First-principles data

Task: estimate the r²SCAN result for Ga diffusion along the Σ11 (113)[1-10] symmetric tilt grain boundary in fcc Rh (remark: this method missed its lab check).
Answer: migration barrier of the pair of substitutional Ga and a vacancy on Rh sites (along [1-10]) 0.94 eV, migration barrier of the pair of substitutional Ga and a vacancy on Rh sites (along [33-2]) 1.67 eV, migration barrier of the Ga interstitial or interstitialcy (along [1-10]) 1.85 eV and migration barrier of the Ga interstitial or interstitialcy (along [33-2]) 1.95 eV